Simulation summary

Compound, System, Theory, Remark, 2D elastic constant C11 of one layer [N/m], 2D elastic constant C12 of one layer [N/m]
bilayer of MoSSe (S-Mo-Se from the bottom) on MoSSe (Se-Mo-S from the bottom) sliding from AbA BcB to AbA CaC stacking, "at -4% biaxial strain, sites lettered from the bottom, anions in capitals", LDA, not checked against measurements, 183.1, 36.2